DFT results

homogeneous gas reaction AlCl3 + GeH2 → Al(GeH2Cl)Cl2 (bond insertion) by ωB97X-D3(BJ) (remark: the bond is only partly broken in the product) → aluminum–chlorine distance across the broken bond in the product 2.29 Å, Mayer's bond order for the ruptured aluminum-chlorine bond in the reaction product 0.69, r(Al–Ge) for the bond formed in the product 2.41 Å, Mayer bond index for the Al-Ge bond formed in the product 0.78, r(Ge–Cl) for the bond formed in the product 2.40 Å, Mayer bond index for the Ge-Cl bond formed in the product 0.56
intermediate of the gas-phase ligand exchange Ti(CH3)CpCl2 + Al(CH3)3 → Ti(CH3)2CpCl + Al(CH3)2Cl, total spin 0, having both the existing and the new bonds by ωB97X-D3(BJ) → r(Al–Cl) for the bond made in the reaction 2.27 Å, Mayer bond order of the new Al–Cl bond made by the reaction 0.56